Calculated properties

- gas-phase ligand exchange Ru(MeCp)2 + AlH3 → RuH(MeCp) + AlH2(MeCp): transition-state theory with Eckart tunneling on PW6B95-D3(BJ)//ωB97X-D3(BJ) (remark: not checked against measurements; in ωB97M-V at 300 °C it's limited by the products' separation, so only an upper bound) log10 k at 100 °C (high-pressure limit, k in cm³ molecule⁻¹ s⁻¹) -42.9, log10 k at 200 °C (high-pressure limit, k in cm³ molecule⁻¹ s⁻¹) -35.0, log10 k at 300 °C (high-pressure limit, k in cm³ molecule⁻¹ s⁻¹) -29.8, log10 k at 400 °C (high-pressure limit, k in cm³ molecule⁻¹ s⁻¹) -26.1
- reaction RuO(cod)* → Ru(cod)* + O* on Ru(0001), cod: 1,5-cyclooctadiene: r2SCAN+rVV10//rev-vdW-DF2 (remark: the same calculation in rev-vdW-DF2 missed its lab check) activation energy (Ea) relative to the adsorbed reactant state 0.29 eV
- clean Ir(111), ordered monolayer of the thiol C12H26S (R-SH → RS* + ½ H2, R = dodecyl), packing density 3.93 molecules/nm², 1 per supercell: BEEF-vdW on rev-vdW-DF2 geometries (remark: not checked against measurements) WF of the uncoated surface 5.71 eV
- reaction Si2H6* → 2 SiH3* on Si-terminated MnP-type RhSi(011) (axes b < a < c): r2SCAN+rVV10//rev-vdW-DF2 (remark: the same calculation in rev-vdW-DF2 missed its lab check; the barrier may be far too high, as the path may not begin at the reactant's lowest pose; only an estimate, as no saddle converged) activation energy (Ea) relative to the adsorbed reactant state 0.72 eV, transition-state energy referenced to the vapour-phase reactant -0.33 eV